Simulation summary

crystal, symmetry, case, theory, remark, result
(010) orthorhombic Sr₂MnZrS₅ surface, "Cmc2₁, #36", "terminated by a half-occupied layer of S, with MnS beneath, from the bulk band edges", hybrid DFT (HSE06), -, EA 5.00 eV
Y3Ge7, Cmmm, "(110) surface, ending in Ge over Ge and Ge", DFT (r2SCAN), -, WF 4.67 eV
zircon-type yttrium orthovanadate, -, native vanadium interstitial, hybrid DFT (HSE06), further charges may be stable, transition level (+4/+3) above Ev 0.81 eV; transition level (+4/+3) below Ec 3.76 eV; triple donor level (+3/+2) above Ev 2.19 eV; triple donor level (+3/+2) below Ec 2.38 eV; double donor level (+2/+1) above Ev 2.98 eV; double donor level (+2/+1) below Ec 1.59 eV
La2O3, P-3m1, "Ca migration by the interstitial mechanism, hexagonal, charge +2", DFT (r2SCAN), -, energy barrier for migration within the (0 0 1) plane 1.44 eV; upper-bound estimate of the three-dimensional migration energy barrier 2.58 eV
(010) orthorhombic MgVO₃ surface, "Cmcm, #63", "O-terminated, with MgV beneath, from the bulk band edges", hybrid DFT (HSE06), -, ionisation energy 7.39 eV
(001) monoclinic Sn₂GeF₈ surface, "C2/m, #12", "Sn-terminated, with F beneath, from the bulk band edges", hybrid DFT (HSE06), -, EA 2.12 eV
zinc-blende cadmium sulphide, "F4̄3m, #216", "Ti interstitial, at the allowed chemical potentials that minimize its formation energy", r²SCAN with HSE06 band edges, further charges may be stable, "formation energy (charge +4, Fermi level at VBM) -2.27 eV; formation energy (charge +3, Fermi level at VBM) -1.71 eV"
corundum aluminum oxide, -, "vacancy-mediated La diffusion on the Al sublattice, -3 charge state", DFT (r2SCAN), "The lowest form has the vacancy as far from the guest as the definition allows, so they may repel, and be kept together only by the definition; this method missed its lab check", three-dimensional diffusion barrier 2.70 eV